Simulation summary

Mo3ReS8 (molybdenum rhenium sulfide) (No. 187), at p = 1.5 GPa / PBE+D3(BJ) / ΔV/V_0: -2.672 %